DFT results

Compound, Space group, System, Functional, Energy separation between the deepest defect level and the nearest band edge [eV], Donor CTL below the CB minimum [eV], Acceptor charge transition level referenced to the VBM [eV], Formation energy of interstitial H⁺ with the Fermi level at the valence band maximum [eV]
CdAg₂GeTe₄, I4̄, hydrogen at an interstitial site (Hᵢ), "r2SCAN+rVV10, against HSE06's band edges", 0.18, 0.18, 0.64, 1.18